compound & symmetry & system & functional & remark & E_vac − E_CBM [eV] \\
\hline
Mg3SSe2 & Immm & (100) surface, 7.6 Å film & LDA & - & 4.01 \\
Zn3CdSe2Te2(11-20) & P3m1 & 8.4 Å film & HISS & - & 3.39 \\
Fe2GeO5 & Cmcm & (010) surface, 9.8 Å film & HSE06 & doubtful & 5.93 \\
Rb2HfCl6 (rubidium hafnium chloride) & - & (10-11) slab, about 12 Å thick ({111} on the underlying cubic axes) & HSE06 & - & 2.26 \\